First-principles data

r2SCAN predicts that one additional He atom incorporated in an amorphous Ti$_{35}$Al$_{15}$N$_{50}$ matrix (in one cell, at the most stable site, with nearby atoms Al 2.43, Al 2.53, N 2.63, Ti 2.70, N 2.72, Al 2.73, N 2.75, Ti 3.40 Å away) (remark: a most stable site has a host atom moved to another place, and a lower one may have been missed; a learned potential made the glass) has a vibrational frequency of He in the fixed host (lowest of three modes) of 164 cm⁻¹, a vibrational frequency of He in the fixed host (middle of three modes) of 229 cm⁻¹ and a vibrational frequency of He in the fixed host (highest of three modes) of 412 cm⁻¹.